formula  case  functional  remark  activation barrier from the separately adsorbed reactants [eV]
reaction Cu(hfac)(cod)* + H* → Cu(cod)* + Hhfac* on Al-terminated θ-CuAl2(001) precovered with 13.7 H per nm²  1.83 nm² cell, Hhfac: hexafluoroacetylacetone (enol), cod: 1,5-cyclooctadiene, hfac: hexafluoroacetylacetonate  rev-vdW-DF2  this method missed its lab check on clean surfaces' barriers; the surface itself rearranges; the layer rearranges into a higher form than its reference, and a lower one may exist; an adsorbed state may be short-lived; it may split as it lands; may include a further rebuilding of the surface; only an estimate, as no saddle converged  2.00
elementary step *WCl6 + *AlH3 → *WCl5 + *AlH3Cl on the W(110) surface  -  rev-vdW-DF2  this method missed its lab check; close to its periodic image, so may depend on the cell's size; the path may rise further; only an estimate, as no saddle converged; further bonds break past the saddle  0.45
surface reaction Rh(CH2CHCHCH2)* + O* = Rh* + CH2CHCH(CH2)O* on the (100) facet of Rh  -  RPBE//rev-vdW-DF2  an earlier saddle may be higher  2.03
reaction Ti(N(CH3)2)Cp(NH)* + H* → TiCp(NH)* + HN(CH3)2* on N/Ti-terminated TiN(100)  -  r2SCAN+rVV10//rev-vdW-DF2  the same calculation in rev-vdW-DF2 missed its lab check; the saddle is only one stage's, and another may be higher; DFT didn't follow the whole path  1.73
the reaction Ni(CH2CHCH2)(Cp)* + H* → Ni(Cp)* + CH3CHCH2* on Al/Ni-terminated NiAl(110) precovered with 10.7 H per nm²  0.94 nm² cell  r2SCAN+rVV10//rev-vdW-DF2  the same calculation in rev-vdW-DF2 missed its lab check on clean surfaces' barriers; the path may rise further; only an estimate, as no saddle converged  0.30
surface step Si3H8* + F* → SiH3SiH2SiH2* + HF* on the Si-terminated (112) surface of tetragonal WSi2 with 14.5 pre-adsorbed F per nm²  supercell area of 1.24 nm²  r2SCAN+rVV10//rev-vdW-DF2  the same calculation in rev-vdW-DF2 missed its lab check on clean surfaces' barriers; the surface itself rearranges; the layer rearranges into a lower form than its reference; the layer has a lower arrangement that the search missed; may include a further rebuilding of the surface  2.00
reaction ScBr* + H* → Sc* + HBr* on Sc/Si-terminated ScSi(010) (axes c < a < b)  -  RPBE//rev-vdW-DF2  the path's real top is probably higher; a lower minimum lies just before the saddle; only an estimate, as no saddle converged  3.14
reaction Ir(EtCp)(chd)* + O* → Ir(cyclo[C(CHCH3)CHCHCHCH])(chd)* + OH* on Ir(111) precovered with 5.0 O per nm²  1.61 nm² cell, chd: 1,3-cyclohexadiene  r2SCAN+rVV10//rev-vdW-DF2  the same calculation in rev-vdW-DF2 missed its lab check on clean surfaces' barriers; an adsorbed state may be short-lived  1.28
reaction Ru(CH3)Cp(CO)2* + O* → Ru(cyclo[CCHCHCHCH])(CH3)(CO)2* + OH* on Ru(0001) precovered with 10.1 O per nm²  supercell area of 1.59 nm²  RPBE//rev-vdW-DF2  -  0.28
*Zr(C2H5)Cl3 + *H → *ZrCl3 + *C2H6 on ZrAl3(110) (D0₂₃, Al-terminated)  -  optB88-vdW//rev-vdW-DF2  the same calculation in rev-vdW-DF2 missed its lab check; the saddle is only one stage's, and another may be higher; DFT didn't follow the whole path  0.81
surface step Ni(CH3)Cl* + H* → NiCl* + CH4* on the (111) face of nickel  -  rev-vdW-DF2  this method missed its lab check; the saddle is only one stage's, and another may be higher; DFT didn't follow the whole path  0.58
the reaction MoOCl4* + SiCl3* → MoOCl3* + SiCl4* on Mo/Si-terminated tetragonal MoSi2(110)  -  RPBE//rev-vdW-DF2  -  0.55
the reaction TiBr4* + SiCl3* → TiBr3* + SiBrCl3* on Si-terminated TiSi(210) (axes b < c < a)  -  RPBE//rev-vdW-DF2  only an estimate, as no saddle converged  1.27
step AlCl2* + CuI* → AlCl2I* + Cu* on the η2-CuAl(001) surface terminated by Al/Cu (setting b < c < a)  -  RPBE//rev-vdW-DF2  the saddle is only one stage's, and another may be higher; DFT didn't follow the whole path  0.33
reaction H2* + F* → HF* + H* on Al/Ru-terminated RuAl(110)  -  rev-vdW-DF2  this method missed its lab check; DFT didn't follow the whole path; the saddle is mainly another motion than the bond's breaking  1.01
reaction RhCl(CO)2* + Si* → Rh(CO)2* + SiCl* on Si-terminated MnP-type RhSi(011) (axes b < a < c) precovered with 12.6 Si per nm²  supercell area of 1.58 nm²  r2SCAN+rVV10//rev-vdW-DF2  the same calculation in rev-vdW-DF2 missed its lab check on clean surfaces' barriers; the surface itself rearranges; an adsorbed state may be short-lived; it may split as it lands; the search may have missed a lower arrangement of the layer  0.70
the reaction Hf(NH2)F* + H* → Hf(NH2)* + HF* on Hf/N-terminated HfN(100)  -  rev-vdW-DF2  this method missed its lab check; freeing the products takes more than this barrier; the path's real top is probably higher; only an estimate, as no saddle converged; a reactant or product has no intact minimum  3.05
reaction Si3H8* + Cl* -> SiH3SiH2SiH2* + HCl* on silicon-terminated TaSi2(10-12) precovered with 7.9 Cl/nm²  supercell area of 1.53 nm²  optB88-vdW//rev-vdW-DF2  the same calculation in rev-vdW-DF2 missed its lab check on clean surfaces' barriers; the surface itself rearranges; the layer rearranges into a lower form than its reference; an adsorbed state may be short-lived; it may split as it lands; the layer has a lower arrangement that the search missed; the barrier may be too high, as the path starts above the reactants' lowest state; the layer rearranges into a higher form than its reference, and a lower one may exist; may include a further rebuilding of the surface  2.33
Si2H6* + Cl* → SiH3SiH2* + HCl* step on the (0001) surface of Ti5Si3 with mixed Si/Ti termination  -  RPBE//rev-vdW-DF2  the program warned about an electronic state; a much lower path may exist  3.14
the reaction CuCl* + Si(CH3)3* → Cu* + SiCl(CH3)3* on Cu(111)  -  optB88-vdW//rev-vdW-DF2  the same calculation in rev-vdW-DF2 missed its lab check; the path's real top is probably higher; only an estimate, as no saddle converged  1.66
reaction SiH4* + Cl* -> SiH3* + HCl* on silicon-terminated NiSi2(111) precovered with 9.5 Cl/nm²  supercell area of 1.15 nm²  optB88-vdW//rev-vdW-DF2  the same calculation in rev-vdW-DF2 missed its lab check on clean surfaces' barriers; the surface itself rearranges; the barrier may be too high, as the path starts above the reactants' lowest state; the layer rearranges into a higher form than its reference, and a lower one may exist  3.05
the reaction Hf(CH3O)(MeCp)2(CH3)* + H* → Hf(CH3O)(MeCp)2* + CH4* on Si-terminated HfSi(210) (axes b < c < a)  -  RPBE//rev-vdW-DF2  -  1.44
the reaction MoHCp(CO)3* + O* → MoHCp(CO)2* + CO2* on Mo(110) precovered with 11.4 O per nm²  1.75 nm² cell  RPBE//rev-vdW-DF2  a bond is so stretched that an adsorbate may be little more than its pieces; it may split as it lands; the layer rearranges into a lower form than its reference; the layer has a lower arrangement that the search missed; the barrier may be far too high, as the path may not begin at the reactant's lowest pose; the layer rearranges into a higher form than its reference, and a lower one may exist  2.75
reaction Al(CH3CH(CH2)CH3)3Cl* + Ni(tmeda)Cl* → Ni(CH3CH(CH2)CH3)(tmeda)Cl* + Al(CH3CH(CH2)CH3)2Cl* on Al-terminated Ni2Al3(10-11)  tmeda: tetramethylethylenediamine  r2SCAN+rVV10//rev-vdW-DF2  the same calculation in rev-vdW-DF2 missed its lab check; only an estimate, as no saddle converged; further bonds break past the saddle  2.57
reaction ZrCpCl3* + SiI3* → ZrCpCl2* + SiClI3* on Si-terminated ZrSi2(021) (axes c < a < b)  -  r2SCAN+rVV10//rev-vdW-DF2  the same calculation in rev-vdW-DF2 missed its lab check; the saddle has no imaginary mode on a rigid slab; close to its periodic image, so may depend on the cell's size; a lower path, on which other bonds change too, may exist  1.13
reaction Pt(CH3)2(cod)* + H* → Pt(CH3)(cod)* + CH4* on Pt(111)  cod: 1,5-cyclooctadiene  optB88-vdW//rev-vdW-DF2  the same calculation in rev-vdW-DF2 missed its lab check  0.82